Simulation summary

1. amorphous In-Ga-Zn oxide (In:Ga:Zn = 4:1:1), O atom (bonded to 3 In and 1 Zn; 3.93 Å from the defect) at interstitial H (charge +1; as a hydroxyl; nearest metals In at 2.4 Å, In at 2.6 Å, In at 2.7 Å, Zn at 2.7 Å and In at 3.1 Å): HSE06 on r2SCAN geometries (remark: such values missed their lab check; a learned potential made the glass) C_Q(¹⁷O) 2.70 MHz
2. gaseous AlH2(iPr), name: dihydrido(isopropyl)aluminium: B2GP-PLYP-D3(BJ)//ωB97X-D3(BJ) (remark: not checked against measurements) electron affinity E(optimized neutral) − E(optimized anion) 0.24 eV, anion vertical detachment energy 0.89 eV
3. wurtzite AlN (space group P63mc), Y on Al's site, neutral, 1e20 defects/cm³, averaged over directions: r2SCAN + T-matrix and Boltzmann transport (remark: this method missed its lab check) relative lowering of the 300 K lattice thermal conductivity 61 %, additional thermal resistivity at 300 K 4.6 m K/kW
4. nitrogen ingress at the (110) face of tungsten, 1.8 N atoms/nm², from its most stable site on the surface to that up to 2.15 Å deep: BEEF-vdW on rescaled rev-vdW-DF2 geometries effective barrier for the overall process, ZPE not included 2.81 eV
5. reactant complex (RC) for HfCl<sub>4</sub> + Si(OSiH<sub>3</sub>)<sub>3</sub> → HfCl<sub>3</sub> + SiCl(OSiH<sub>3</sub>)<sub>3</sub> in the gas phase, doublet; second reactant: a molecular model of an E′ centre, which is a threefold Si with an unpaired electron; surface modeled: silica: ωB97M-V//ωB97X-D3(BJ) (remark: not checked against measurements; strong spin-orbit coupling is left out) H − H(separated reactants) at 298 K -56.4 kJ/mol
6. wurtzite AlN with 16.7% Ca and 16.7% Si on the cation sublattice, (0001) film at +3% biaxial strain, one quasi-random Al32Ca8Si8N48 cell, single domain: r2SCAN+rVV10 (remark: not checked against measurements) C11 265 GPa, C12 95 GPa, C13 97 GPa, C33 249 GPa, C44 103 GPa
7. 4H-CSi, As at the Si position paired with the C self-interstitial (As<sub>Si</sub>–C<sub>i</sub>), 4H polytype, charge 0, spin 1/2, on the hexagonal site of Si, about Cs symmetry, nucleus: Si with 5 C at 1.85 to 2.16 Å, 2.16 Å from the atom with the most spin, mean of 2 alike: HSE06 hybrid DFT (remark: the isotropic part lacks core polarization) ²⁹Si isotropic hyperfine coupling constant -36.9 MHz, ²⁹Si anisotropic HFCC A<sub>aniso</sub> (A∥ = A<sub>iso</sub> + 2A_aniso) -2.89 MHz
8. monoclinic HfO2 (space group P21/c), As on O's site, charge 0, spin 1/2, on the O site with 3 Hf at a mean 2.08 Å, about C1 symmetry, nucleus: As with 4 Hf at 2.46 to 2.79 Å and 3 O at 2.59 to 2.79 Å, part of the defect and with the most spin: HSE06 hybrid DFT (remark: this charge is never the stable one; the isotropic part lacks core polarization; in a test radical the isotropic part was over 25% off the all-electron value) ⁷⁵As principal hyperfine coupling constant of smallest magnitude -191 MHz, arsenic-75 hyperfine tensor eigenvalue with the middle absolute value -196 MHz, ⁷⁵As hyperfine principal component A<sub>zz</sub> (largest in magnitude) 491 MHz
9. gas-phase silylation Al(CH3CH(CH3)O)(CH3)2 + SiH4 → Al(CH3CH(CH3)O)(SiH3)(CH3) + CH4: PBE0-D3(BJ)//ωB97X-D3(BJ) (remark: not checked against measurements) H(TS) − H(separated reactants) at 298 K on the singlet (S = 0) surface 122.5 kJ/mol
10. interstitial H in amorphous In-Ga-Zn oxide (In:Ga:Zn = 1:2:1), 171-atom sample no. 7: HISS + transition-state theory with r2SCAN prefactors (remark: a learned potential made the glass; the activation energy is too high, to judge by measurements) log10 of the defect diffusion coefficient in cm²/s at 100 °C, with the Fermi level at the CBM and trapping at charge -1 -16.8, log10 of the defect diffusion coefficient in cm²/s at 300 °C, with the Fermi level at the CBM and trapping at charge -1 -11.4, log10 of the defect diffusion coefficient in cm²/s at 400 °C, with the Fermi level at the CBM and trapping at charge -1 -10.0
11. Al(NMe2)3 adsorbed on fluorinated α-Al2O3(0001), with 15.3 bridging F per nm², coverage 0.73 per nm², intact: r2SCAN+rVV10 (remark: not checked against measurements; counts from the monomer, though the vapour can be largely dimers) ΔE<sub>ads</sub> (negative means binding) -0.62 eV
12. bcc Mo(110)/bcc Mo(110) contact with an hcp Ti(0001) interlayer (2 atomic planes), listed from the bottom up, matched at 15:14:15 surface cells, strained by up to 0.9%, close-packed rows parallel: r2SCAN meta-GGA (remark: this method missed its lab check; an idealized interface; a layer is distorted or partly rebuilt) Dupré work of adhesion of the Ti/upper Mo interface 4.85 J m⁻²
13. second intermediate in the aqueous cleavage of the Si-O bond of SiF3-OSi(OH)2F (a cluster model of SiO2) by water, 3 further explicit waters, in pure water, associative path; at this point: adduct: ωB97M-V/SMD//B3LYP-D4 Wiberg index of the scissile Si–O bond to the leaving group 0.65, net atomic charge of the silicon centre from intrinsic atomic orbitals 2.02 e, IAO charge on the leaving O -1.02 e
14. amorphous In-Ga-Zn-O (In:Ga:Zn = 4:2:3), In atom (bonded to 6 O; 3.92 Å from the defect) at an O vacancy holding one H (charge +1; as H on metal; the missing O was bonded to 1 In, 1 Ga and 1 Zn; nearest metals Ga at 1.8 Å, In at 2.1 Å, Zn at 2.4 Å, In at 3.2 Å and Zn at 3.3 Å): r2SCAN meta-GGA (remark: not checked against measurements; a learned potential made the glass; without the cell's charged background, about 0.2 eV higher per unit of positive charge; with the core hole its sign may differ) initial-state ΔBE(In 1s) vs. the In mean in the defect-free film 0.13 eV, initial-state In 1s core-level shift (CLS) from the same atom's binding energy in the pristine structure 0.02 eV
15. diamond cubic Si, Zr interstitial (Zr<sub>i</sub>), charge +2, spin 1, about C3v symmetry: r2SCAN on HSE06 geometries total net spin on silicon atoms 1.38 electrons, total net spin on zirconium atoms 0.62 electrons
16. the gas-phase protolysis Rh(CH2CHCH2)3 + HN(CH3)2 → Rh(CH2CHCH2)2(N(CH3)2) + CH3CHCH2: transition-state theory with Eckart tunneling on r2SCAN-D4//ωB97X-D3(BJ) (remark: the same calculation in ωB97M-V missed its lab check on rates) log10(k<sub>∞</sub>/cm³ molecule⁻¹ s⁻¹) at 100 °C -23.3, log10(k<sub>∞</sub>/cm³ molecule⁻¹ s⁻¹) at 200 °C -21.6, log10(k<sub>∞</sub>/cm³ molecule⁻¹ s⁻¹) at 300 °C -20.5, log10(k<sub>∞</sub>/cm³ molecule⁻¹ s⁻¹) at 400 °C -19.7
17. diamond-cubic Ge (space group Fd-3m), Co interstitial (Co<sub>i</sub>): r2SCAN meta-GGA Bader charge on Co for defect charge state q = +1 0.37 e, Bader charge on Co for defect charge state q = 0 0.09 e
18. the gas-phase dissociative ionization e⁻ + Se(SiMe3) → Se⁺ + SiMe3 + 2 e⁻: ωB97M-V//ωB97X-D3(BJ) (remark: not checked against measurements) thermodynamic threshold energy at 0 K 13.22 eV
19. the gas-phase dissociative electron attachment e⁻ + MgH(OMe) → MgH + OCH3⁻: r2SCAN-D4//ωB97X-D3(BJ) (remark: not checked against measurements) thermodynamic threshold energy at 0 K 2.48 eV
20. wurtzite AlN with Y on 8.33% of the cation sites, (0001) film at -3% biaxial strain, one quasi-random Al44Y4N48 cell, single domain: r2SCAN meta-GGA (remark: not checked against measurements) piezoelectric tensor component e<sub>33</sub> 1.09 C/m2, piezoelectric tensor component e<sub>31</sub> -0.78 C/m2, piezoelectric tensor component e<sub>15</sub> -0.58 C/m2, e<sub>31</sub>,f -1.12 C/m2
21. single Ni atom adsorbed at a close-packed step of Mo(110): transition-state theory on r2SCAN+rVV10 (remark: this method missed its lab check on barriers; the slab's magnetism may be an artefact; the prefactor is assumed, and may be tenfold off) per-path rate constant for interlayer exchange down the step at 25 °C 6.3e-05 s⁻¹, per-path rate constant for interlayer exchange down the step at 100 °C 0.12 s⁻¹, per-path rate constant for interlayer exchange down the step at 250 °C 680 s⁻¹, per-path rate constant for interlayer exchange down the step at 400 °C 81000 s⁻¹
22. amorphous In-Ga-Zn-O (In:Ga:Zn = 10:1:1), O atom (neighbours Zn at 1.98 Å (which has 4 O), In at 2.17 Å (5 O), In at 2.19 Å (5 O), In at 2.47 Å (6 O); 2.48 Å from the defect) at interstitial H (charge 0; as H on metal; nearest metals Zn at 1.7 Å, In at 2.2 Å, In at 2.8 Å, In at 3.0 Å and Ga at 3.2 Å): HSE06 on r2SCAN geometries (remark: a learned potential made the glass; the structure isn't a minimum in HSE06; this form is never the stable one in HSE06) spin-up minus spin-down s-electron count in the atomic PAW sphere 0.004 electrons, spin-up minus spin-down p occupancy of the atom's PAW sphere 0.104 electrons
23. vinyltrimethylsilane adsorbed on bare Cu(111), coverage 1.14 per nm², intact: vdW-DF2 (remark: the same calculation in r2SCAN+rVV10 missed its lab check) ΔE<sub>ads</sub> (negative means binding) -0.43 eV
24. amorphous SiO<sub>2</sub> film surface with an areal OH density of 4.1/nm², reaction [C2H3O2]* + MoF6 → F* + [C2H3O2]MoF5 at a full inhibitor layer of acetic acid (bound by AcOH + OH* → C2H3O2* + H2O; 3.4 per nm²), 1.45 nm² cell, gas at 10 Pa: transition-state theory on optB88-vdW//r2SCAN+rVV10 (remark: not checked against measurements; an unconfirmed saddle; one patch of a glass that a learned potential made; the slab has a lower form; with estimated vibrations) Arrhenius activation energy at 400 °C, relative to the adsorbed state 1.31 eV, lg(k/s⁻¹) for the reaction starting from the adsorbed state, 400 °C 3.4, lg(k<sub>rev</sub>/s⁻¹), T = 400 °C 0.3, log10 γ (γ = reaction probability per collision) at 400 °C -12.4